{"compound": "monoclinic Ca4ZnSi7", "space_group": "C2, No. 5", "method": "r2SCAN meta-GGA", "B_0 [GPa]": 66}
{"compound": "triclinic Gd8Sc8W7TeO48", "space_group": "P1, No. 1", "method": "r2SCAN meta-GGA", "B_0 [GPa]": 162}